Computed values

As measured, ThB2C (R-3m) has a = 6.7 Å. When ThB2C (R-3m, #166) is calculated with DFT-r2SCAN, the a-axis length is 6.700 Å, the unit-cell edge length c is 11.49 Å, the density is 8.890 g/cm³ and the mean nearest-neighbour distance is 1.780 Å.

When Eu3La3Ga2O10 (europium lanthanum gallium oxide) (Fmm2, #42) is calculated with DFT-PBEsol, the a-axis length is 9.249 Å, the unit-cell parameter b is 11.20 Å, the unit-cell edge length c is 9.774 Å, the density is 7.689 g/cm³ and the mean nearest-neighbour distance is 2.084 Å.

When Ti4CN3 (R-3m) is calculated with DFT-PBEsol, the a-axis length is 2.988 Å, the unit-cell edge length c is 29.34 Å, the density is 5.391 g/cm³, the mean nearest-neighbour distance is 2.108 Å, the min. N–1NN distance is 2.103 Å and the longest N bond length in the first coordination shell is 2.134 Å.

When VPO5 (C2/c, #15) is calculated with DFT-r2SCAN, the a-axis length is 7.155 Å, the unit-cell parameter b is 7.166 Å, the unit-cell edge length c is 6.984 Å, the density is 3.436 g/cm³, the mean nearest-neighbour distance is 1.604 Å and the β (conventional cell) is 119.1 degrees.

As measured, InPO4 (orthorhombic, Cmcm) has a density of 4.9 g/cm³ (298 K). When InPO4 (P3_121, #152) is calculated with DFT-r2SCAN, the a-axis length is 4.937 Å, the unit-cell edge length c is 11.72 Å, the density is 4.226 g/cm³ and the mean nearest-neighbour distance is 1.619 Å.

When ordered Zr0.5Ti0.5H (Pmmm, #47) is calculated with DFT-PBE, the a-axis length is 3.069 Å, the unit-cell parameter b is 3.148 Å, the unit-cell edge length c is 4.799 Å, the density is 5.055 g/cm³, the mean nearest-neighbour distance is 1.928 Å and the min. Ti–1NN distance is 1.891 Å.

We ran PBE+D3(BJ) on Sn2PtSe6 (tin platinum selenide) (P-3m1, #164) (-1.2% axial strain in the [11-20] direction) and found that its a-axis length is 3.816 Å, its unit-cell edge length c is 16.80 Å, its density is 7.157 g/cm³, its mean nearest-neighbour distance is 2.654 Å, its min. Sn–1NN distance is 2.714 Å and its longest Sn bond length in the first coordination shell is 2.730 Å.

When Co3Cu3Sn2 intermetallic (Amm2, #38) (-3% equibiaxial strain in (001)) is calculated with DFT-PBEsol, the a-axis length is 4.099 Å, the unit-cell parameter b is 5.179 Å, the unit-cell edge length c is 9.475 Å, the density is 9.987 g/cm³, the mean nearest-neighbour distance is 2.499 Å and the min. Sn–1NN distance is 2.583 Å.

We ran DFT-PBE on Pb2ZrSnO6 (Pmm2) (-1% biaxial strain in the (001) plane) and found that its a-axis length is 4.107 Å, its unit-cell parameter b is 8.165 Å, its unit-cell edge length c is 4.293 Å, its density is 8.309 g/cm³, its mean nearest-neighbour distance is 2.132 Å and its min. Zr–1NN distance is 1.970 Å.

Measurements on HfGeO4 (I41/a) find a = 4.849 Å (scheelite, X-ray diffraction). We ran DFT-PBEsol on scheelite-type HfGeO4 and found that its a-axis length is 4.843 Å, its unit-cell edge length c is 10.44 Å, its density is 8.551 g/cm³, its mean nearest-neighbour distance is 1.836 Å, its min. Ge–1NN distance is 1.780 Å and its longest Ge bond length in the first coordination shell is 1.780 Å.

When CdSn2O3 (C2/m) (+1.2% uniaxial strain along [010]) is calculated with DFT-r2SCAN, the a-axis length is 9.922 Å, the unit-cell parameter b is 5.554 Å, the unit-cell edge length c is 8.483 Å, the density is 6.170 g/cm³, the mean nearest-neighbour distance is 2.164 Å and the min. Sn–1NN distance is 2.127 Å.

Experiment gives In2Pt (C1 (fluorite or antifluorite type), Fm-3m) at ambient pressure a = 6.35 Å. Experiment gives In2Pt (damiaoite, Fm-3m) at ambient pressure a density of 10.94 g/cm³ (given as specific gravity). We ran DFT-PBEsol on damiaoite (In2Pt) (under 1 GPa) and found that its a-axis length is 6.355 Å, its density is 10.99 g/cm³, its mean nearest-neighbour distance is 2.752 Å, its min. In–1NN distance is 2.752 Å, its longest In bond length in the first coordination shell is 2.752 Å and its volumetric change is -0.871 %.